| Compound | Symmetry | System | Method | Remark | Result |
|---|---|---|---|---|---|
| Lu- and Ta-codoped o-Hf<sub>0.5</sub>Zr<sub>0.5</sub>O<sub>2</sub> (Pca2₁), Lu at 6.25% and Ta at 6.25% of the cation sublattice | - | zero stress, one Hf<sub>14</sub>Zr<sub>14</sub>Lu<sub>2</sub>Ta<sub>2</sub>O<sub>64</sub> special quasirandom structure (SQS) | LDA | not checked against measurements | theoretical E<sub>gap</sub> (counting any defect levels) 3.7 eV |
| RhB | P6<sub>3</sub>/mmc, hexagonal | r2SCAN-relaxed structure | HSE | - | ⟨v<sub>F</sub>⟩ 9.86 ×10⁵ m/s |